DFT results

crystal & symmetry & system & functional & remark & result \\
\hline
Na2UI6 & R-3 & - & rVV10 & doubtful: the run may have ended in a false, metastable or unconverged electronic or spin state & largest on-site spin moment 2.046 μB \\
Sr$_{3}$Ga$_{3}$N$_{5}$ & P$\bar{1}$ & neutral strontium-site vacancy (site 3 of 3), 44-atom supercell & TM & - & M$_{tot}$ per cell 2 μB; largest on-site spin moment 0.463 μB \\
Sr$_{2}$MgIr$_{3}$Sb$_{4}$ & P$\bar{4}$m2 & neutral strontium-site vacancy, 30-atom cell, μ$_{i}$ = μ$_{i}$(pure element) & r²SCAN & - & defect formation enthalpy ΔH$_{f}$ 3.8 eV \\
NaFeGe$_{2}$O$_{6}$ pyroxene & - & neutral oxygen-site vacancy (2-fold site), 40-atom cell, μ$_{i}$ = μ$_{i}$(pure element) & GGA-PBEsol & not the ground state & defect formation enthalpy ΔH$_{f}$ 3.2 eV \\
Sc$_{3}$Hf$_{2}$NbN$_{6}$ & C2/m & (010) face, 4.7-Å-thick slab & GGA-PBEsol & - & calculated E$_{g}$ 0.0 eV \\
Ti$_{2}$MnPt$_{2}$CuAl$_{2}$ & P$\bar{4}$m2 & silicon substitutional on aluminum, substitution level 1/8 & HSE & - & energy of substitution 0.9 eV \\
ordered Sn$_{0.0625}$Ge$_{0.125}$Si$_{0.8125}$ & P$\bar{4}$2m & phosphorus substitutional on germanium (site 1 of 2), substitution level 1/4 & r²SCAN & - & length of lattice vector a 5.530 Å; c-axis lattice parameter 10.98 Å; average nearest-neighbor distance at the 4-coordinate dopant site 2.340 Å; ΔV$_{atom}$/V$_{atom}$ -1.172 % \\
MoAl$_{4}$ & Cm & germanium substitutional on aluminum (site 1 of 7), substitution level 1/24 & GGA-PBEsol & - & density of states within about 0.4 eV of the Fermi energy 0.311 states/eV per atom \\
ordered Cd$_{0.5}$Hg$_{0.5}$S$_{0.5}$Se$_{0.5}$ & P3m1 & (11$\bar{2}$0) face, 4.2-Å-thick slab & LDA & - & electron affinity (EA) 4.0 eV \\
L12 VPd$_{3}$ & - & germanium substitutional on palladium, substitution level 1/24 & GGA-PBEsol & - & spin polarisation near the Fermi level 81.51 %; largest on-site spin moment 1.602 μB \\
K2Pt & Fm-3m & (311) surface, 11.3 Å film & r²SCAN & - & specific surface energy 0.4 J/m² \\
Au$_{2}$AgIn & I$\bar{4}$m2 & (100) face, 4.1-Å-thick slab & r²SCAN & - & specific surface energy 0.8 J/m² \\
ordered In$_{0.5}$Al$_{0.5}$As$_{0.5}$Sb$_{0.5}$ & P3m1 & neutral indium on the arsenic site, 36-atom supercell & optB88-vdW & doubtful & M$_{tot}$ per cell 0.232 μB; largest on-site spin moment 0.056 μB \\
ordered InTe$_{0.5}$S$_{0.5}$ & R3m & nanosheet, N = 2 layers & rVV10 & doubtful & electron affinity (EA) 5.6 eV \\
Ni$_{2}$CuIn & I4/mmm & - & GGA-PBEsol & without LO-TO splitting & highest optical phonon frequency at Γ 252 cm-1 \\
La$_{2}$ScTe$_{2}$S$_{2}$ & I4/mmm & neutral nitrogen interstitial defect, 35-atom cell, μ$_{i}$ = μ$_{i}$(pure element) & LDA & doubtful: it includes the strain energy of another functional's geometry & defect formation enthalpy ΔH$_{f}$ -2.3 eV \\
PbN3Br & P21/m & - & GGA-PBEsol & - & hole eff. mass (directional harmonic avg.) 1.243 mₑ; G$_{VRH}$ 19.48 GPa; isotropic Young's modulus in the Voigt–Reuss–Hill (VRH) scheme 51.02 GPa; ν$_{VRH}$ 0.310; longitudinal sound velocity v$_{l}$ (polycrystalline) 3.387 km/s; transverse acoustic velocity v$_{T}$ in polycrystalline form 1.778 km/s \\
ordered GaAs$_{0.5}$Sb$_{0.5}$ & P1 & neutral antimony-site vacancy (site 4 of 4), 48-atom cell, μ$_{i}$ = μ$_{i}$(pure element) & PET-OMAD-S (machine-learned potential) & - & defect formation enthalpy ΔH$_{f}$ 2.2 eV \\
Sc6GeTe5 & C2/m & - & r2SCAN+SOC & - & density of states within about 0.4 eV of the Fermi energy 0.550 states/eV per atom \\
TiMn$_{2}$O$_{6}$ & P$\bar{3}$1m & - & GGA-PBEsol & not the ground state & volume per atom 9 Å3/atom \\
Pt$_{3}$Ni$_{5}$ & C2/m & iron substitutional on nickel (next to 9 Ni and 3 Pt), substitution level 1/15 & PET-OMat-S (machine-learned potential) & - & energy of substitution -0.5 eV \\
TiTaWAl & F$\bar{4}$3m & - & EAM (force field) & - & bulk modulus K 154 GPa \\
HfCoSi$_{2}$ & Cmcm & (100) face, 9.3-Å-thick slab & PET-OMat-S (machine-learned potential) & - & specific surface energy 1.7 J/m² \\
CeCoC$_{2}$ & Cc & (010) face, 10.4-Å-thick slab & GGA-PBEsol & - & work function 3.1 eV \\